BEEF-vdW on rev-vdW-DF2 geometries predicts that an ordered monolayer of the alkyne C6H10 (Si-H* + R-C≡CH → Si-CH=CHR*, R = butyl) on (110) face of Si with one Si–H bond per top-layer atom (4.79 molecules per nm², 2 per cell) (remark: this kind of calculation missed its lab check; such changes were mostly too negative) has a Φ_coated − Φ_uncoated (step in E_vac at zero band bending) of -1.07 eV.
DD-r2SCAN gives Sr on Hf's site in HfO2 (space group Pca21) (net spin 0 μB at charge 0 and 1 μB at charge -1) (remark: a lower electronic state was found; one charge is never the lowest (negative U); from an extrapolated curve; such barriers missed their lab check, and real ones can be far lower) an electron capture barrier from Marcus theory (initial charge state 0) of 0.30 eV and a hole capture barrier from Marcus theory (initial charge state -1) of 0.25 eV.
r2SCAN on r2SCAN+rVV10 geometries gives a surface Al atom (bonded to 4 O, and to O of the adsorbate; 0.7 Å below the adsorbate-free surface's top heavy atom) beside intact adsorbed acetic acid on hydroxylated (1-102)-oriented α-Al2O3 slab with 4.1 singly coordinated and 4.1 bridging OH groups per nm² (coverage 0.82 per nm²) (remark: a bond of the surface opens) a ground-state q_Bader(Al) of 2.51 e and an Al Bader charge (core-hole state, incl. hole charge) of 2.95 e.
r2SCAN+rVV10 predicts that the removal of one surface atom as Co(g) on Co(0001) surface carrying 19.0 adsorbed chlorine atoms per nm², with no termination before adsorption (0.63 nm² cell) (remark: not checked against measurements; a lower structure may exist; a rebuilt layer, which a real surface needn't reach; an upper bound; may include the layer's own relaxation) has a ΔE_rem (minimum over sites found, any ligands supplied by the surface) of 5.55 eV.
HSE06 hybrid DFT gives substitutional Ga on the As site near the interface of Al2O3 on cation-terminated In0.5Ga0.5As(001) (4.7 Å into the In0.5Ga0.5As from interface 2, the lower cation-terminated (001) face of In0.5Ga0.5As against Al2O3, at a site bonded to 2 Ga + 2 In) (remark: one site in one model) a net spin moment, q = +1 of 1 Bohr magnetons, a closest-neighbor bond length of the Ga atom, to another Ga, charge state +1 of 2.577 Å, an IAO atomic charge of Ga for the defect in charge state +1 of -0.21 e and a Hirshfeld spin population of the most spin-polarized atom, Ga, charge state +1 of 0.23 Bohr magnetons.
a mean-field microkinetic model on optB88-vdW//rev-vdW-DF2 (worse than guessing on published processes) predicts that CoAl growth by thermal ALD (Co2(CO)8 → Al(CH3CH(CH2)CH3)3) on CoAl(110) with Al/Co termination (doses: 10 Pa for 2 s then 100 Pa for 10 s, with 5 s purges) (remark: this model missed its lab check; growth from the precursor alone may be false; the model has no sink for the precursor's carbon, so any that stays limits growth; unlimited, CVD-like growth from an endless supply of gas, off the film's composition, with solid C favoured) has a net areal density of Al atoms added per cycle at 200 °C of 0.00 atoms/nm² and a net areal density of Co atoms added per cycle at 200 °C of 630 atoms/nm².
r2SCAN+rVV10 predicts that the reaction Sb(CH3)3(g) → Sb(CH3)2* + CH3* (dissociative adsorption; Sb(CH3)2 goes to the Ga atom and CH3 to the As atom) at the two atoms of one dimer (bare Ga and bare As) on clean c(4×4)α-reconstructed GaAs(001) surface (the dimer is the middle one of its block, 1.28 nm² cell) (remark: this method missed its lab check on barriers; a lower path may exist) has a forward reaction barrier from the adsorbed state of 2.22 eV, a ΔE‡ measured from the infinitely separated reactants of 1.03 eV and a reverse activation energy of 2.16 eV.
r2SCAN meta-GGA predicts that an In atom (bonded to 5 O; 2.20 Å from the defect) at an O vacancy (charge +2; the missing O was bonded to 1 In and 2 Zn; nearest metals Zn at 2.0 Å, In at 2.2 Å, Zn at 2.4 Å, Ga at 2.7 Å and Ga at 2.7 Å) in InGaZnO4 in the amorphous state (remark: not checked against measurements; a learned potential made the glass; without the cell's charged background, about 0.2 eV higher per unit of positive charge; with the core hole its sign may differ) has an initial-state In 1s core-level binding energy shift relative to the In average in the defect-free film of 0.47 eV and an initial-state ΔBE(In 1s) vs. the same atom without the defect of 0.36 eV.
r2SCAN meta-GGA predicts that an In atom (bonded to 6 O; 3.10 Å from the defect) at interstitial H (charge +1; as a hydroxyl; nearest metals In at 2.4 Å, In at 2.6 Å, Ga at 2.8 Å, In at 2.8 Å and In at 3.0 Å) in amorphous In-Ga oxide (In:Ga = 3:1) (remark: such values missed their lab check, which had only other elements; a learned potential made the glass; includes a lasting rearrangement of the glass) has a QCC C_Q for In-115 of -376 MHz and an electric field gradient asymmetry parameter of 0.67.
LAK on r2SCAN geometries gives an O atom (bonded to 1 In and 2 Ga; 2.64 Å from the defect) at an O vacancy (charge 0; the missing O was bonded to 1 In and 2 Ga; nearest metals In at 1.8 Å, Ga at 1.8 Å, Ga at 3.0 Å, Ga at 3.1 Å and Ga at 3.5 Å) in amorphous indium-gallium oxide (1:5 In:Ga) (remark: such values missed their lab check; a learned potential made the glass) an electric quadrupole coupling constant C_Q of the O-17 nucleus of 5.96 MHz.
harmonic transition-state theory on RPBE//rev-vdW-DF2 predicts that the reaction Ni(dmap)2* → Ni(CH3N(CH3)CHCH(CH3)O)(dmap)* + H* on Ni/Si-terminated NiSi(111) precovered with 5.2 Cl per nm² (1.54 nm² cell, dmap: 1-dimethylamino-2-propoxide) (remark: the layer rearranges into a higher form than its reference, and a lower one may exist; the search may have missed a lower arrangement of the layer; may be too fast, as any rise to the separated fragments isn't counted; the reactant is unbound in this method, so this means little) has a base-10 logarithm of the forward reaction rate constant in s⁻¹ at 200 °C of -0.3, a base-10 logarithm of the forward reaction rate constant in s⁻¹ at 300 °C of 2.0 and a base-10 logarithm of the forward reaction rate constant in s⁻¹ at 400 °C of 3.7.
r2SCAN meta-GGA gives vacancy-assisted Sb migration in MoSi2 (space group I4/mmm) (on Si's site, paired with a vacancy of Si) (remark: not checked against measurements; may not be converged with the cell's size) a solute–vacancy binding energy (positive = attractive) of 1.04 eV.